DFT results

According to PBE0, the (Be(Ga)–Al(Ga)) defect complex in beta-gallium sesquioxide (C2/m) has an E_b (energy released on pairing) for (Al(Ga)-Be(Ga)) (q = +1) from Al(Ga) (q = 0) + Be(Ga) (q = +1) of 0.01 eV, an E_b (energy released on pairing) for (Al(Ga)-Be(Ga)) (q = 0) from Al(Ga) (q = 0) + Be(Ga) (q = 0) of -0.01 eV and an E_b (energy released on pairing) for (Al(Ga)-Be(Ga)) (q = -1) from Al(Ga) (q = 0) + Be(Ga) (q = -1) of -0.02 eV.
According to DFT-r2SCAN, a (110)-oriented ZrPN3 surface (C2/c) (N-terminated, with Zr beneath, from the bulk band edges) has an ionization potential of 5.94 eV.
At the DFT-HSE06 level, the (10-4) surface of Ba2SiTe2S2 (P21/m) (ending in Ba0.5Te0.5 (out of Ba2SiTe2S2) over half a plane of Ba2SiTe2S2, Ba1.5SiTe1.5S2 (out of Ba2SiTe2S2) and Ba2SiTe2S2, from the bulk band edges) shows an ionization potential of 3.78 eV.
According to DFT-r2SCAN, the (Ta(Zr)–Si(Zr)) defect complex in baddeleyite (zirconium(IV) oxide) has a metastable (1+/0) donor level above the valence band of 3.99 eV and a metastable (0/1-) acceptor level above the valence band of 4.00 eV.